When Fe8 Sc3 V1 in R3m, rhombohedral is calculated with r2SCAN, the product of resistivity and electron mean free path along the least favourable axis is 19.4 ×10⁻¹⁶ Ω m² and the transport spin polarisation is 45 %.

We ran r2SCAN on Sr2Ir3Zn2 in C2/m and found that its product of resistivity and electron mean free path along the least favourable axis is 62.4 ×10⁻¹⁶ Ω m².

When Au6 Ge2 Sr1 in C2/m, monoclinic is calculated with r2SCAN, the product of resistivity and electron mean free path along the least favourable axis is 21.9 ×10⁻¹⁶ Ω m².

When Fe9 Hf1 V2 in R-3m, rhombohedral is calculated with r2SCAN, the product of resistivity and electron mean free path along the least favourable axis is 24.1 ×10⁻¹⁶ Ω m² and the transport spin polarisation is 65 %.

We ran r2SCAN on Hf1 Pd1 Pt2 in P4/mmm, tetragonal and found that its product of resistivity and electron mean free path along the least favourable axis is 67.7 ×10⁻¹⁶ Ω m².

When Fe3 Ta1 in R3m, rhombohedral is calculated with r2SCAN, the product of resistivity and electron mean free path along the least favourable axis is 18.9 ×10⁻¹⁶ Ω m² and the transport spin polarisation is -20 %.

When B6 C3 Nb7 in Cmmm, orthorhombic is calculated with r2SCAN, the product of resistivity and electron mean free path along the least favourable axis is 52.3 ×10⁻¹⁶ Ω m².

When Co1 Pd2 in Pnma, orthorhombic is calculated with r2SCAN, the product of resistivity and electron mean free path along the least favourable axis is 13.9 ×10⁻¹⁶ Ω m² and the transport spin polarisation is 68 %.

When Nb3 Zn8 Zr1 in P3m1, trigonal is calculated with r2SCAN, the product of resistivity and electron mean free path along the least favourable axis is 57.3 ×10⁻¹⁶ Ω m².

We ran r2SCAN on Ag2 Cu1 Pd6 in Fmmm, orthorhombic and found that its product of resistivity and electron mean free path along the least favourable axis is 12.3 ×10⁻¹⁶ Ω m².

We ran r2SCAN on YAg6Al6 in Immm and found that its product of resistivity and electron mean free path along the least favourable axis is 26.9 ×10⁻¹⁶ Ω m².

When As2 Nb1 Ni4 in P4<sub>2</sub>/mnm, tetragonal is calculated with r2SCAN, the product of resistivity and electron mean free path along the least favourable axis is 19.9 ×10⁻¹⁶ Ω m².

We ran r2SCAN on Ag2 Mg3 Rh2 in Cmmm, orthorhombic and found that its product of resistivity and electron mean free path along the least favourable axis is 14.8 ×10⁻¹⁶ Ω m².

When Ag4AuBi in Pmma is calculated with r2SCAN, the product of resistivity and electron mean free path along the least favourable axis is 22.7 ×10⁻¹⁶ Ω m².

We ran r2SCAN on LaIr4Ge2 in P42/mnm and found that its product of resistivity and electron mean free path along the least favourable axis is 30.7 ×10⁻¹⁶ Ω m².

We ran r2SCAN on MgAu2Al in P4/mmm and found that its product of resistivity and electron mean free path along the least favourable axis is 12.0 ×10⁻¹⁶ Ω m².